Simulation summary

Calculations on AlTaTiC [P6<sub>3</sub>mc] with PBEsol yield a ΔE<sub>f</sub> of -0.72 eV atom⁻¹.